Simulation summary

crystal & space group & case & method & remark & result \\
\hline
Y$_4$N$_2$S$_2$Se & C2/m & neutral Se$_{S}$ center, 27-atom cell, from the pure elements & DFT-r2SCAN & - & defect formation energy 0.40 eV \\
Fe2CoPtB2 & Fmm2 & (110) surface, 5.5 Å film & DFT-HSE06 & doubtful & workfunction 4.36 eV \\
NbRu$_5$Si$_4$ & P4/mmm & - & DFT-PBEsol & - & B$_0$ 271 GPa \\
ordered InSe$_{0.75}$S$_{0.25}$ & Pm & freestanding sheet, 2 layers & HSE12 & - & calculated E$_g$^dir 2.235 eV \\
Pb$_4$Cd$_2$Se$_5$Te(10$\bar{1}$0) surface & P$\bar{3}$m1 & 7.4 Å film & DFT-PBEsol & - & E$_{vac}$ − E$_{VBM}$ 4.80 eV \\
pentatitanium trisilicide (Ti$_5$Si$_3$) & P6$_3$/mcm & Sb$_{Si}$ center, 1 in 18 & DFT-r2SCAN & - & unit-cell parameter a 7.475 Å; c lattice constant 5.129 Å; average nearest-neighbor distance at the 11-coordinate dopant site 2.807 Å; relative change in volume per atom 1.250 % \\
NaPb$_4$B$_3$N$_6$ & Im$\bar{3}$m & - & HISS & - & mean atomic volume 15.3 A^3/atom \\
Sc$_5$Si$_2$Sb & Fmmm & neutral Si$_{Sb}$ center, 32-atom cell & DFT-r2SCAN & - & electronic DOS in a window of about ±0.4 eV centered on the Fermi energy 1.099 states/eV per atom \\
TaV$_2$Mn$_3$(110) surface & P4/mmm & 8.2 Å film & DFT-PBEsol & doubtful & calculated band gap 0.00 eV \\
ordered Mg$_{0.5}$Zn$_{0.5}$O(100) surface & Pmmn & 6.0 Å film & DFT-HSE06 & - & conduction band minimum below the vacuum level 3.40 eV \\
LiSr$_3$TaO$_6$ & R$\bar{3}$c & neutral V$_{Li}$ center, 44-atom cell & DFT-r2SCAN & - & net spin magnetisation per cell 1 Bohr magnetons; largest on-site spin moment 0.120 Bohr magnetons \\
CdHg$_2$SeTe$_2$(100) surface & Cmc2$_1$ & 6.7 Å film & Stillinger-Weber (force field) & - & surface energy σ 0.44 J/m2 \\
Ca4GaSb & P4/mmm & neutral Ga-on-Sb antisite, 24-atom cell & SG4 & - & electronic DOS in a window of about ±0.4 eV centered on the Fermi energy 0.659 states/eV per atom \\
Mg3Cd5S8 & R3m & - & DFT-r2SCAN & - & calculated largest spacing between adjacent energy levels near the Fermi level 2.103 eV; calculated HOMO-LUMO gap 2.103 eV \\
NbW$_2$MoS$_8$ & Pmm2 & neutral S$_{W}$ center (site 1 of 2), 24-atom cell & HSE06+D3(BJ) & - & electronic DOS in a window of about ±0.4 eV centered on the Fermi energy 0.241 states/eV per atom \\
Cd$_5$Hg$_3$Se$_6$Te$_2$ & P1 & As$_{Te}$ center (next to 2 Cd and 2 Hg), 1 in 4 & r2SCAN+D3(BJ)+SOC & doubtful: it includes the strain energy of another functional's geometry & substitution energy 1.23 eV \\
TiTa$_2$W$_2$Mo$_4$(100) surface & C2/m & 12.8 Å film & DFT-PBEsol & - & surface energy σ 3.43 J/m2 \\
trinickel silicide (Ni$_3$Si) & I4/mmm & (100) surface, 8.7 Å film & TASK & - & workfunction 4.35 eV \\
cadmium sulfide (CdS) & R3m & (11$\bar{2}$0) surface, 10.3 Å film & r2SCAN+D3(BJ)-ATM & - & surface energy σ 0.55 J/m2 \\
monoclinic GeO2 & P21/c & (001) surface, 9.6 Å film & HISS & - & E$_{vac}$ − E$_{VBM}$ 9.57 eV \\
Ti$_2$Nb$_2$C$_3$ & P$\bar{1}$ & neutral Nb$_{Ti}$ center, 28-atom cell & DFT (LDA) & - & electronic DOS in a window of about ±0.4 eV centered on the Fermi energy 0.395 states/eV per atom \\
PtGaSi & F-43m & Pb substituting for Si, 1 in 8 & DFT-r2SCAN & - & substitution energy 1.16 eV \\
MoIr & - & (110) film, about 10 Å thick ({100} on the underlying cubic axes), with Co for the outermost Ir & vdW-DF & - & workfunction 3.86 eV \\
La$_3$Ni$_4$Ga$_2$(010) surface & C2/m & 8.4 Å film & DFT-r2SCAN & - & workfunction 3.26 eV \\